First-principles data

Q: What does r2SCAN+rVV10 give for tetragonal SnTe3 (P4/mmm)?
A: The computed band-gap energy is 0.0 eV.